ThOS (thorium oxide sulfide) (#198); r2SCAN+rVV10; D_calc 7.70 g/cm3; formation energy with respect to competing phases 107 meV per atom; E_coh 7.39 eV per atom; vs lab value: ThOS (PbFCl type, P4/nmm): density = 8.78 g/cm³ (X-ray density)